First-principles data

crystal	case	theory	remark	result
CH3C(CH2)OH adsorbed on Al/Co-terminated CoAl(110)	-	optB88-vdW//rev-vdW-DF2	the same calculation in rev-vdW-DF2 missed its lab check	E_ads (negative if bound) -1.44 eV; E_f [CH4(g)/H2O(g)/H2(g) reference] 1.87 eV
atomic N adsorbed on amorphous HfO2 with 6.7 F per nm²	coverage 0.84 per nm²	ωB97M-V//r2SCAN+rVV10	not checked against measurements; one small patch, and a learned potential made the glass; the surface is metastable, as it has a lower form; a bond of the surface opens	adsorption energy E_ads (negative = exothermic) -1.43 eV; ΔE_ads relative to ½ N2(g) 3.57 eV
bis(N,N'-diisopropylacetamidinato)magnesium adsorbed on α-cristobalite SiO2(101) with 4.9 single silanols per nm²	coverage 0.61 per nm², intact	HSE06-D3//r2SCAN+rVV10	the same calculation in r2SCAN+rVV10 missed its lab check; at best metastable, as a reacted form is lower in r2SCAN+rVV10	adsorption energy E_ads (negative = exothermic) -1.57 eV
adsorbed CF4 on hydroxylated anatase-TiO2(001), 4.7 terminal OH/nm²	coverage 0.78 per nm², intact	RPBE-D3//r2SCAN+rVV10	not checked against measurements; the real surface's reconstruction is left out	adsorption energy E_ads (negative = exothermic) -0.17 eV